Simulation summary

| Crystal | Symmetry | System | Method | Remark | Result |
|---|---|---|---|---|---|
| monoclinic ordered Sc$_{0.125}$Al$_{0.875}$N | No. 8 | $\mathrm{Ge_{Al}}$, ordered compound, not a random alloy, Wyckoff site 2a, 4 × N at d$_{avg}$ = 1.91 Å | r2SCAN meta-GGA | - | number of unpaired electrons in the +1 charge state 0.0; number of unpaired electrons in the 0 charge state 1; number of unpaired electrons in the -1 charge state 0.0; number of unpaired electrons in the -2 charge state 1 |
| rock-salt magnesium oxide | - | $\mathrm{Pt_{i}}$ | r2SCAN meta-GGA | the spin is unsure; a lower state may be missing; the guest may have taken a host atom's site | number of unpaired electrons in the +4 charge state 0.0 |
| rhombohedral barium titanate | - | $\mathrm{Fe_{Ba}}$ | r2SCAN meta-GGA | - | number of unpaired electrons in the +2 charge state 4; number of unpaired electrons in the +1 charge state 3; number of unpaired electrons in the 0 charge state 4; local magnetic moment on the Fe atom in charge state +2, within its PAW sphere 3.21 μ_B; local magnetic moment on the Fe atom in charge state +1, within its PAW sphere 2.75 μ_B; local magnetic moment on the Fe atom in charge state 0, within its PAW sphere 3.57 μ_B |
| GeSi3 | P-4m2 | K on Ge's site, an ordered alloy | r2SCAN meta-GGA | the spin is unsure | number of unpaired electrons in the 0 charge state 1; local magnetic moment on the K atom in charge state 0, within its PAW sphere 0.02 μ_B |
| t-zirconia | - | $\mathrm{Si_{Zr}}$ | r2SCAN meta-GGA | a lower state may be missing | number of unpaired electrons in the +4 charge state 0.0 |
| monoclinic YAl$_3$N$_4$ | No. 8 | $\mathrm{Mo_{Al}}$, ordered compound, not a random alloy, Wyckoff site 2a, 4 × N at d$_{avg}$ = 1.95 Å | r2SCAN meta-GGA | the spin is unsure | number of unpaired electrons in the +3 charge state 0.0; number of unpaired electrons in the +2 charge state 1; number of unpaired electrons in the +1 charge state 2; local magnetic moment on the Mo atom in charge state +2, within its PAW sphere 0.72 μ_B; local magnetic moment on the Mo atom in charge state +1, within its PAW sphere 1.48 μ_B |
| monoclinic arsenic triselenide | - | $\mathrm{Sn_{As}}$, 4e Wyckoff site, 3 Se neighbours, mean distance 2.42 Å | r2SCAN+rVV10 | - | number of unpaired electrons in the +1 charge state 0.0; number of unpaired electrons in the 0 charge state 1; number of unpaired electrons in the -1 charge state 0.0; local magnetic moment on the Sn atom in charge state 0, within its PAW sphere 0.21 μ_B |
| cubic zinc telluride | - | $\mathrm{Zr_{Zn}}$ | r2SCAN+rVV10 | the spin is unsure | number of unpaired electrons in the +2 charge state 0.0; number of unpaired electrons in the +1 charge state 1; number of unpaired electrons in the 0 charge state 2; number of unpaired electrons in the -1 charge state 3; local magnetic moment on the Zr atom in charge state +1, within its PAW sphere 0.65 μ_B; local magnetic moment on the Zr atom in charge state 0, within its PAW sphere 0.99 μ_B |
| wurtzite cadmium selenide | No. 186 | $\mathrm{B_{i}}$ | r2SCAN+rVV10 | a lower state may be missing; the spin is unsure | number of unpaired electrons in the +3 charge state 0.0; number of unpaired electrons in the +1 charge state 0.0; number of unpaired electrons in the 0 charge state 1; local magnetic moment on the B atom in charge state 0, within its PAW sphere 0.19 μ_B |
| α-silicon nitride | - | $\mathrm{Li_{Si}}$, substitutional on Wyckoff letter c (multiplicity 6), nitrogen coordination number 4, mean neighbour distance 1.74 Å | r2SCAN meta-GGA | - | number of unpaired electrons in the +3 charge state 0.0; number of unpaired electrons in the +2 charge state 1; number of unpaired electrons in the +1 charge state 0.0; number of unpaired electrons in the 0 charge state 1; number of unpaired electrons in the -1 charge state 0.0; number of unpaired electrons in the -2 charge state 1 |
| wurtzite gallium nitride | No. 186 | $\mathrm{Fe_{i}}$ | r2SCAN meta-GGA | a lower state may be missing | number of unpaired electrons in the +3 charge state 5; number of unpaired electrons in the +2 charge state 4; number of unpaired electrons in the +1 charge state 3; number of unpaired electrons in the 0 charge state 2; local magnetic moment on the Fe atom in charge state +3, within its PAW sphere 3.59 μ_B; local magnetic moment on the Fe atom in charge state +2, within its PAW sphere 3.16 μ_B |
| monoclinic hafnium oxide | - | $\mathrm{W_{i}}$ | r2SCAN meta-GGA | the spin is unsure; a lower state may be missing | number of unpaired electrons in the +6 charge state 0.0; number of unpaired electrons in the +5 charge state 1; number of unpaired electrons in the +3 charge state 1; number of unpaired electrons in the +2 charge state 0.0; number of unpaired electrons in the +1 charge state 1; number of unpaired electrons in the 0 charge state 0.0 |
| 3C-SiC | F-43m | Nb on Si's site | r2SCAN meta-GGA | - | number of unpaired electrons in the +1 charge state 0.0; number of unpaired electrons in the 0 charge state 1 |
| 2H-tungsten diselenide | - | $\mathrm{Cr_{i}}$ | r2SCAN+rVV10 | a lower state may be missing | number of unpaired electrons in the +2 charge state 4; number of unpaired electrons in the +1 charge state 5; local magnetic moment on the Cr atom in charge state +2, within its PAW sphere 3.38 μ_B; local magnetic moment on the Cr atom in charge state +1, within its PAW sphere 3.71 μ_B |
| LiNbO3-type lithium tantalate | - | $\mathrm{F_{O}}$ | r2SCAN meta-GGA | - | number of unpaired electrons in the +1 charge state 0.0; number of unpaired electrons in the 0 charge state 1 |
| monoclinic Al$_7$BN$_8$ | No. 8 | $\mathrm{Zn_{Al}}$, ordered alloy, Wyckoff position 4b, coordinated by 4 N at an average distance of 1.90 Å | r2SCAN meta-GGA | - | number of unpaired electrons in the +3 charge state 0.0; number of unpaired electrons in the +2 charge state 1; number of unpaired electrons in the -1 charge state 0.0; local magnetic moment on the Zn atom in charge state +2, within its PAW sphere 0.06 μ_B |
| orthorhombic tantalum(V) nitride | - | $\mathrm{Ru_{Ta}}$, site 8f (6 × N, mean bond length 2.09 Å) | r2SCAN meta-GGA | the spin is unsure | number of unpaired electrons in the +3 charge state 2; number of unpaired electrons in the 0 charge state 3; number of unpaired electrons in the -1 charge state 2; number of unpaired electrons in the -2 charge state 1; number of unpaired electrons in the -3 charge state 0.0; local magnetic moment on the Ru atom in charge state +3, within its PAW sphere 1.41 μ_B |
| monoclinic ordered Hf$_{0.5}$Zr$_{0.5}$O$_2$ | No. 4 | $\mathrm{Cr_{Zr}}$, ordered alloy | r2SCAN meta-GGA | - | number of unpaired electrons in the +2 charge state 0.0; number of unpaired electrons in the +1 charge state 1; number of unpaired electrons in the 0 charge state 2; number of unpaired electrons in the -1 charge state 3; number of unpaired electrons in the -2 charge state 4; number of unpaired electrons in the -4 charge state 4 |
| h-BN | P63/mmc | Rh on B's site | r2SCAN+rVV10 | the spin is unsure | number of unpaired electrons in the +2 charge state 0.0; number of unpaired electrons in the +1 charge state 1; number of unpaired electrons in the 0 charge state 0.0; number of unpaired electrons in the -1 charge state 1; number of unpaired electrons in the -3 charge state 1; local magnetic moment on the Rh atom in charge state +1, within its PAW sphere 0.53 μ_B |
| 2H-molybdenum diselenide | - | $\mathrm{La_{Mo}}$ | r2SCAN+rVV10 | the spin is unsure | number of unpaired electrons in the 0 charge state 1; number of unpaired electrons in the -1 charge state 2; number of unpaired electrons in the -2 charge state 1; number of unpaired electrons in the -3 charge state 0.0; local magnetic moment on the La atom in charge state 0, within its PAW sphere 0.04 μ_B; local magnetic moment on the La atom in charge state -1, within its PAW sphere 0.08 μ_B |
| zinc-blende ZnSe | No. 216 | $\mathrm{Si_{i}}$ | r2SCAN meta-GGA | the spin is unsure; a lower state may be missing; the guest may have taken a host atom's site | number of unpaired electrons in the +4 charge state 0.0 |
| ferroelectric lithium niobate | - | $\mathrm{Zn_{Li}}$ | r2SCAN meta-GGA | - | number of unpaired electrons in the +1 charge state 0.0; number of unpaired electrons in the 0 charge state 1 |
| magnesium aluminate spinel | - | $\mathrm{La_{Mg}}$ | r2SCAN meta-GGA | - | number of unpaired electrons in the +1 charge state 0.0; number of unpaired electrons in the 0 charge state 1 |
| fluorite calcium fluoride | - | $\mathrm{C_{i}}$ | r2SCAN meta-GGA | the spin is unsure; a lower state may be missing; the guest may have taken a host atom's site | number of unpaired electrons in the +4 charge state 0.0 |
| orthorhombic disilicon dinitride oxide | No. 36 | $\mathrm{Ru_{Si}}$ | r2SCAN meta-GGA | the spin is unsure | number of unpaired electrons in the +1 charge state 1; number of unpaired electrons in the 0 charge state 0.0; number of unpaired electrons in the -1 charge state 1; number of unpaired electrons in the -3 charge state 1; number of unpaired electrons in the -4 charge state 2; local magnetic moment on the Ru atom in charge state +1, within its PAW sphere 0.56 μ_B |
| AlSb | F-43m | Ni on Al's site | r2SCAN+rVV10 | - | number of unpaired electrons in the 0 charge state 3; number of unpaired electrons in the -1 charge state 2; number of unpaired electrons in the -2 charge state 1; local magnetic moment on the Ni atom in charge state 0, within its PAW sphere 1.19 μ_B; local magnetic moment on the Ni atom in charge state -1, within its PAW sphere 1.08 μ_B; local magnetic moment on the Ni atom in charge state -2, within its PAW sphere 0.68 μ_B |
| bromellite (beryllium oxide) | - | $\mathrm{Sb_{Be}}$ | r2SCAN meta-GGA | - | number of unpaired electrons in the -3 charge state 0.0; number of unpaired electrons in the -4 charge state 1; number of unpaired electrons in the -5 charge state 0.0; local magnetic moment on the Sb atom in charge state +2, within its PAW sphere 0.21 μ_B; local magnetic moment on the Sb atom in charge state 0, within its PAW sphere 0.33 μ_B; local magnetic moment on the Sb atom in charge state -2, within its PAW sphere 0.29 μ_B |
| cuprite (cuprous oxide) | - | $\mathrm{As_{O}}$ | r2SCAN meta-GGA | - | number of unpaired electrons in the 0 charge state 1; number of unpaired electrons in the -1 charge state 0.0; local magnetic moment on the As atom in charge state 0, within its PAW sphere 0.14 μ_B |
| orthorhombic silicon carbodiimide nitride | No. 41 | $\mathrm{As_{i}}$ | r2SCAN meta-GGA | the spin is unsure; a lower state may be missing | number of unpaired electrons in the -3 charge state 0.0; local magnetic moment on the As atom in charge state +2, within its PAW sphere 0.39 μ_B; local magnetic moment on the As atom in charge state 0, within its PAW sphere 0.41 μ_B; local magnetic moment on the As atom in charge state -2, within its PAW sphere 0.41 μ_B |
| alpha-tin monoxide | - | $\mathrm{Mn_{Sn}}$ | r2SCAN+rVV10 | - | number of unpaired electrons in the 0 charge state 5; local magnetic moment on the Mn atom in charge state 0, within its PAW sphere 4.44 μ_B |
| 2H-molybdenum ditelluride | No. 194 | $\mathrm{Al_{i}}$ | r2SCAN+rVV10 | the spin is unsure; a lower state may be missing | number of unpaired electrons in the +2 charge state 1; number of unpaired electrons in the +1 charge state 0.0; local magnetic moment on the Al atom in charge state +2, within its PAW sphere 0.09 μ_B |
| wurtzite aluminum nitride | No. 186 | $\mathrm{Mo_{Al}}$ | r2SCAN meta-GGA | the spin is unsure | number of unpaired electrons in the +3 charge state 0.0; number of unpaired electrons in the +2 charge state 1; number of unpaired electrons in the +1 charge state 2; number of unpaired electrons in the -1 charge state 4; number of unpaired electrons in the -2 charge state 5; local magnetic moment on the Mo atom in charge state +2, within its PAW sphere 0.79 μ_B |